DFT results

With transition-state theory with Eckart tunneling on PBE0-D3(BJ)//ωB97X-D3(BJ), we obtain for the bimolecular gas-phase exchange MoH(O)2Br + SiH4 → MoH2(O)2 + SiH3Br (remark: not checked against measurements) a log10 of the rate constant in cm³ molecule⁻¹ s⁻¹ (100 °C, high-pressure limit) of -23.9, a log10 of the rate constant in cm³ molecule⁻¹ s⁻¹ (200 °C, high-pressure limit) of -21.6, a log10 of the rate constant in cm³ molecule⁻¹ s⁻¹ (300 °C, high-pressure limit) of -20.2 and a log10 of the rate constant in cm³ molecule⁻¹ s⁻¹ (400 °C, high-pressure limit) of -19.1.
Calculations on the protolytic elimination of HF from SiF4 + CH3SH to form SiF3SCH3 in the gas phase with transition-state theory with Eckart tunneling on PW6B95-D3(BJ)//ωB97X-D3(BJ) (remark: the same calculation in ωB97M-V missed its lab check on rates) yield a log10 of the rate constant in cm³ molecule⁻¹ s⁻¹ (100 °C, high-pressure limit) of -34.5, a log10 of the rate constant in cm³ molecule⁻¹ s⁻¹ (200 °C, high-pressure limit) of -30.1, a log10 of the rate constant in cm³ molecule⁻¹ s⁻¹ (300 °C, high-pressure limit) of -27.2 and a log10 of the rate constant in cm³ molecule⁻¹ s⁻¹ (400 °C, high-pressure limit) of -25.2.
Calculations on the gas-phase reaction SiH2F2 + SiH4 ⟶ 2 SiH3F with transition-state theory with Eckart tunneling on ωB97M-V//ωB97X-D3(BJ) (remark: not checked against measurements) yield a log10 of the rate constant in cm³ molecule⁻¹ s⁻¹ (100 °C, high-pressure limit) of -36.2, a log10 of the rate constant in cm³ molecule⁻¹ s⁻¹ (200 °C, high-pressure limit) of -31.2, a log10 of the rate constant in cm³ molecule⁻¹ s⁻¹ (300 °C, high-pressure limit) of -28.0 and a log10 of the rate constant in cm³ molecule⁻¹ s⁻¹ (400 °C, high-pressure limit) of -25.7.
Calculations on the gas-phase abstraction Hf(N(CH3)2)3Cp + H → Hf(CH3NCH2)(N(CH3)2)2Cp + H2 with transition-state theory with Eckart tunneling on PW6B95-D3(BJ)//ωB97X-D3(BJ) (remark: not checked against measurements) yield a log10 of the rate constant in cm³ molecule⁻¹ s⁻¹ (100 °C, high-pressure limit) of -10.7, a log10 of the rate constant in cm³ molecule⁻¹ s⁻¹ (200 °C, high-pressure limit) of -10.7, a log10 of the rate constant in cm³ molecule⁻¹ s⁻¹ (300 °C, high-pressure limit) of -10.7 and a log10 of the rate constant in cm³ molecule⁻¹ s⁻¹ (400 °C, high-pressure limit) of -10.6.
Calculations on the protolytic elimination of CH4 from SiH2(CH3)2 + H2 to form SiH3CH3 in the gas phase with transition-state theory with Eckart tunneling on PW6B95-D3(BJ)//ωB97X-D3(BJ) (remark: the same calculation in ωB97M-V missed its lab check on rates) yield a log10 of the rate constant in cm³ molecule⁻¹ s⁻¹ (100 °C, high-pressure limit) of -52.1, a log10 of the rate constant in cm³ molecule⁻¹ s⁻¹ (200 °C, high-pressure limit) of -43.9, a log10 of the rate constant in cm³ molecule⁻¹ s⁻¹ (300 °C, high-pressure limit) of -38.4 and a log10 of the rate constant in cm³ molecule⁻¹ s⁻¹ (400 °C, high-pressure limit) of -34.5.
Calculations on the protolytic elimination of HBr from Ti(OH)3Br + H2O to form Ti(OH)4 in the gas phase with transition-state theory with Eckart tunneling on r2SCAN-D4//ωB97X-D3(BJ) (remark: the same calculation in ωB97M-V missed its lab check on rates) yield a log10 of the rate constant in cm³ molecule⁻¹ s⁻¹ (100 °C, high-pressure limit) of -14.9, a log10 of the rate constant in cm³ molecule⁻¹ s⁻¹ (200 °C, high-pressure limit) of -14.6, a log10 of the rate constant in cm³ molecule⁻¹ s⁻¹ (300 °C, high-pressure limit) of -14.4 and a log10 of the rate constant in cm³ molecule⁻¹ s⁻¹ (400 °C, high-pressure limit) of -14.3.
With transition-state theory with Eckart tunneling on r2SCAN-D4//ωB97X-D3(BJ), we obtain for the gas-phase protolysis TaH3Cp2 + CH3OH → TaH3(CH3O)Cp + CpH (remark: the same calculation in ωB97M-V missed its lab check on rates) a log10 of the rate constant in cm³ molecule⁻¹ s⁻¹ (100 °C, high-pressure limit) of -29.4, a log10 of the rate constant in cm³ molecule⁻¹ s⁻¹ (200 °C, high-pressure limit) of -26.1, a log10 of the rate constant in cm³ molecule⁻¹ s⁻¹ (300 °C, high-pressure limit) of -23.9 and a log10 of the rate constant in cm³ molecule⁻¹ s⁻¹ (400 °C, high-pressure limit) of -22.4.
With transition-state theory with Eckart tunneling on r2SCAN-D4//ωB97X-D3(BJ), we obtain for the gas-phase ligand exchange PtH(CH3)(cod) + SiH4 → PtH2(cod) + SiH3CH3 (cod: 1,5-cyclooctadiene) (remark: not checked against measurements) a log10 of the rate constant in cm³ molecule⁻¹ s⁻¹ (100 °C, high-pressure limit) of -25.9, a log10 of the rate constant in cm³ molecule⁻¹ s⁻¹ (200 °C, high-pressure limit) of -23.5, a log10 of the rate constant in cm³ molecule⁻¹ s⁻¹ (300 °C, high-pressure limit) of -21.8 and a log10 of the rate constant in cm³ molecule⁻¹ s⁻¹ (400 °C, high-pressure limit) of -20.7.
Calculations on Ni(tmeda)Cl2 + OH → Ni(CH3N(CH2)CH2CH2N(CH3)CH3)Cl2 + H2O in the gas phase (tmeda: tetramethylethylenediamine) with transition-state theory with Eckart tunneling on r2SCAN-D4//ωB97X-D3(BJ) (ωB97X-V for some structures) (remark: not checked against measurements; spin-contaminated) yield a log10 of the rate constant in cm³ molecule⁻¹ s⁻¹ (100 °C, high-pressure limit) of -9.3, a log10 of the rate constant in cm³ molecule⁻¹ s⁻¹ (200 °C, high-pressure limit) of -9.4, a log10 of the rate constant in cm³ molecule⁻¹ s⁻¹ (300 °C, high-pressure limit) of -9.9 and a log10 of the rate constant in cm³ molecule⁻¹ s⁻¹ (400 °C, high-pressure limit) of -10.4.
With transition-state theory with Eckart tunneling on PW6B95-D3(BJ)//ωB97X-D3(BJ), we obtain for the gas-phase oxidative addition Ru(Me-amd)2(CO) + CH4 → RuH(Me-amd)2(CH3)(CO) (Me-amd: N,N'-dimethylacetamidinate) (remark: the same calculation in ωB97M-V missed its lab check on rates; one step's saddle wasn't found in DFT; may be far slower at low pressure) a log10 of the rate constant in cm³ molecule⁻¹ s⁻¹ (100 °C, high-pressure limit) of -31.7, a log10 of the rate constant in cm³ molecule⁻¹ s⁻¹ (200 °C, high-pressure limit) of -27.8, a log10 of the rate constant in cm³ molecule⁻¹ s⁻¹ (300 °C, high-pressure limit) of -25.2 and a log10 of the rate constant in cm³ molecule⁻¹ s⁻¹ (400 °C, high-pressure limit) of -23.3.
Calculations on the bimolecular gas-phase exchange In(CH3)3 + SiCl(CH3)3 → In(CH3)2Cl + Si(CH3)4 with transition-state theory with Eckart tunneling on r2SCAN-D4//ωB97X-D3(BJ) (remark: not checked against measurements) yield a log10 of the rate constant in cm³ molecule⁻¹ s⁻¹ (100 °C, high-pressure limit) of -33.3, a log10 of the rate constant in cm³ molecule⁻¹ s⁻¹ (200 °C, high-pressure limit) of -29.6, a log10 of the rate constant in cm³ molecule⁻¹ s⁻¹ (300 °C, high-pressure limit) of -27.2 and a log10 of the rate constant in cm³ molecule⁻¹ s⁻¹ (400 °C, high-pressure limit) of -25.5.
Calculations on the gas-phase reaction Mo(MeCp)(CO)(NO) + Si(NH2)(OSiH3)3 → MoH(NHSi(OSiH3)3)(MeCp)(CO)(NO) (second reactant: a molecular model of an amino group on oxide; surface modeled: silicon oxynitride) with transition-state theory with Eckart tunneling on PBE0-D3(BJ)//ωB97X-D3(BJ) (remark: not checked against measurements; overstated, as the saddle lies below the reactants; the pair may be trapped as a complex) yield a log10 of the rate constant in cm³ molecule⁻¹ s⁻¹ (100 °C, high-pressure limit) of -14.0, a log10 of the rate constant in cm³ molecule⁻¹ s⁻¹ (200 °C, high-pressure limit) of -14.8, a log10 of the rate constant in cm³ molecule⁻¹ s⁻¹ (300 °C, high-pressure limit) of -15.3 and a log10 of the rate constant in cm³ molecule⁻¹ s⁻¹ (400 °C, high-pressure limit) of -15.7.
With transition-state theory with Eckart tunneling on r2SCAN-D4//ωB97X-D3(BJ), we obtain for the gas-phase protolysis B(CH3)3 + CH3SH → B(CH3)2(SCH3) + CH4 (remark: the same calculation in ωB97M-V missed its lab check on rates) a log10 of the rate constant in cm³ molecule⁻¹ s⁻¹ (100 °C, high-pressure limit) of -24.6, a log10 of the rate constant in cm³ molecule⁻¹ s⁻¹ (200 °C, high-pressure limit) of -22.5, a log10 of the rate constant in cm³ molecule⁻¹ s⁻¹ (300 °C, high-pressure limit) of -21.1 and a log10 of the rate constant in cm³ molecule⁻¹ s⁻¹ (400 °C, high-pressure limit) of -20.0.
With transition-state theory with Eckart tunneling on ωB97M-V//ωB97X-D3(BJ), we obtain for the protolytic elimination of HCl from WO(NH2)2Cl2 + NH3 to form WO(NH2)3Cl in the gas phase (remark: this method missed its lab check on rates) a log10 of the rate constant in cm³ molecule⁻¹ s⁻¹ (100 °C, high-pressure limit) of -18.8, a log10 of the rate constant in cm³ molecule⁻¹ s⁻¹ (200 °C, high-pressure limit) of -17.7, a log10 of the rate constant in cm³ molecule⁻¹ s⁻¹ (300 °C, high-pressure limit) of -16.9 and a log10 of the rate constant in cm³ molecule⁻¹ s⁻¹ (400 °C, high-pressure limit) of -16.4.
With transition-state theory with Eckart tunneling on PW6B95-D3(BJ)//ωB97X-D3(BJ), we obtain for the gas-phase reaction between MoO2Cl2 and H2S yielding the addition product MoO(OH)(SH)Cl2 (remark: not checked against measurements; may be far slower at low pressure) a log10 of the rate constant in cm³ molecule⁻¹ s⁻¹ (100 °C, high-pressure limit) of -25.1, a log10 of the rate constant in cm³ molecule⁻¹ s⁻¹ (200 °C, high-pressure limit) of -22.8, a log10 of the rate constant in cm³ molecule⁻¹ s⁻¹ (300 °C, high-pressure limit) of -21.2 and a log10 of the rate constant in cm³ molecule⁻¹ s⁻¹ (400 °C, high-pressure limit) of -20.0.
Calculations on the gas-phase silylation MoH2(EtCp)2 + SiH4 → MoH2(EtCp)(SiH3) + EtCpH (EtCpH: 1-ethylcyclopentadiene) with transition-state theory with Eckart tunneling on r2SCAN-D4//ωB97X-D3(BJ) (remark: not checked against measurements; part of the path wasn't followed, so the barrier may be higher; needs a change of spin, so may be far slower) yield a log10 of the rate constant in cm³ molecule⁻¹ s⁻¹ (100 °C, singlet path, high-pressure limit) of -40.6, a log10 of the rate constant in cm³ molecule⁻¹ s⁻¹ (200 °C, singlet path, high-pressure limit) of -33.1, a log10 of the rate constant in cm³ molecule⁻¹ s⁻¹ (300 °C, singlet path, high-pressure limit) of -28.3 and a log10 of the rate constant in cm³ molecule⁻¹ s⁻¹ (400 °C, singlet path, high-pressure limit) of -25.6.